Formula  System  Method  Remark  Result
the reaction W(OH)F4* → WOF4* + H* on W(110)  -  RPBE//rev-vdW-DF2  this method puts whole depositions too far uphill  reaction energy (each species adsorbed separately) -0.85 eV
TiN(111) with a full monolayer of O at the next-layer N lattice sites and 1/3 ML H bonded to O  reaction O-H* + Mo(MeCp)(CO)2(NO) → O-Mo(CO)2(NO)* + MeCpH (Mo(MeCp)(CO)2(NO) = dicarbonyl(methylcyclopentadienyl)(nitrosyl)molybdenum), 0.93 nm² of surface per supercell  r2SCAN+rVV10  not checked against measurements  reaction energy (from the separated reactants to the separated products) -0.25 eV
reaction H2* → 2 H* on Ru/Si-terminated CsCl-type RuSi(110)  -  RPBE//rev-vdW-DF2  not checked against measurements  reaction energy (each species adsorbed separately) -0.05 eV
dissociation of adsorbed NH3 to adsorbed NH2 and H on Ru(0001) with 1.9 preadsorbed acetylacetonate ligands per nm²  1.59 nm² cell, acac: acetylacetonate  rev-vdW-DF2  not checked against measurements  reaction energy (each species adsorbed separately) 0.31 eV
the reaction CCHCH(C)O* → CCHO* + CHC* on Ir(211)  -  optB88-vdW//rev-vdW-DF2  not checked against measurements  reaction energy (each species adsorbed separately) -0.97 eV
amorphous Ta2O5 with 4.7 OH per nm²  reaction O-H* + Ru(EtCp)2 → O-Ru(EtCp)* + EtCpH (Ru(EtCp)2 = bis(ethylcyclopentadienyl)ruthenium) at a full inhibitor layer of trimethoxy(propyl)silane (bound by Si(nPr)(OMe)3 + H* → SiC5H13O2* + CH4O; 1.6 per nm²), 1.27 nm² cell  rev-vdW-DF2//r2SCAN+rVV10  not checked against measurements; one patch of a glass that a learned potential made; the separated products may be too high; the slab has a lower form  reaction energy (from the separated reactants to the separated products) 1.69 eV
pristine Co(0001)  reaction MoOCl4 → MoCl4* + O*, 0.84 nm² of surface per supercell  r2SCAN+rVV10  not checked against measurements; other bonds change too; the path was followed in a higher electronic state  reaction energy (from the separated reactants to the adsorbed products, with the surface annealed) -4.20 eV
β-Si3N4(0001) surface without terminating groups  etch step SOCl2(g) → Cl (on 1 Si) + SOCl (on 1 N and 1 Si) (SOCl2 breaking its S-Cl bond), simulation box with 1.50 nm² in-plane area  RPBE//r2SCAN+rVV10  not checked against measurements; the surface is metastable, as it has a lower form  reaction energy (from the separated reactants to the product) -2.65 eV